Simulation summary

Formula; Symmetry; Case; Functional; Result
TiRhCoCu; F-43m; -; DFT-PBEsol; "C12 195.9 GPa; C44 105.9 GPa; largest local magnetic moment (spin contribution) 0.538 μB; Poisson's ratio (Hill) 0.377"
Pd2CoIn; P4/mmm, tetragonal; -; DFT-PBEsol; "C12 141.0 GPa; C13 148.6 GPa; C33 225.5 GPa; C44 88.29 GPa; largest local magnetic moment (spin contribution) 1.712 μB; Poisson's ratio (Hill) 0.344"
HfMnIrRh; F-43m, cubic; -; SOGGA11; "C12 164.1 GPa; C44 91.66 GPa; largest local magnetic moment (spin contribution) 3.880 μB; Poisson's ratio (Hill) 0.363; longitudinal wave velocity of the polycrystalline aggregate 4.320 km/s; transverse wave speed cT in a polycrystalline solid 2.006 km/s"
MnFeGe2; P4/mmm, tetragonal; on the lattice of MnFeSi2; DFT (r2SCAN); "C12 276.5 GPa; C13 261.7 GPa; C33 523.0 GPa; C44 98.22 GPa; largest local magnetic moment (spin contribution) 0.954 μB; Poisson's ratio (Hill) 0.355"
MnScSb2; P-3m1; -; DFT (r2SCAN); "C12 41.87 GPa; C13 46.27 GPa; C33 108.2 GPa; C44 51.23 GPa; largest local magnetic moment (spin contribution) 4.085 μB; Poisson's ratio (Hill) 0.267"
Ni2Au; P-3m1, trigonal; on the lattice of Rh2Au; DFT (r2SCAN); "C12 90.24 GPa; C13 42.06 GPa; C33 75.57 GPa; C44 18.70 GPa; largest local magnetic moment (spin contribution) 0.814 μB; Poisson's ratio (Hill) 0.336"
CrIr3; Pm-3m, cubic; -; DFT-PBEsol; "C12 230.5 GPa; C44 288.2 GPa; largest local magnetic moment (spin contribution) 1.636 μB; Poisson's ratio (Hill) 0.223; longitudinal wave velocity of the polycrystalline aggregate 5.868 km/s; transverse wave speed cT in a polycrystalline solid 3.505 km/s"
NbRuCoGa; F-43m, cubic; on the lattice of NbRuCoAl; DFT-PBEsol; "C12 209.5 GPa; C44 104.3 GPa; largest local magnetic moment (spin contribution) 0.816 μB; Poisson's ratio (Hill) 0.372; longitudinal wave velocity of the polycrystalline aggregate 5.681 km/s; transverse wave speed cT in a polycrystalline solid 2.566 km/s"